DFT results

| Crystal | Symmetry | System | Method | Near-Fermi-level density of states (DOS, window half-width ≈ 0.4 eV) [states/eV per atom] |
|---|---|---|---|---|
| Al₈WTi₃ | Amm2, orthorhombic | Zr_{Ti} (site 2 of 3), 1 in 9 | PBEsol | 0.514 |